Simulation summary

monoclinic LuNbS4 [P2/c]; hybrid DFT (HSE06); ⟨d⟩ from the Lu site to its 8 NNs: 2.810 Å
monoclinic LuBS3 [C2/m]; DFT (r2SCAN); ⟨d⟩ from the Lu site to its 8 NNs: 2.825 Å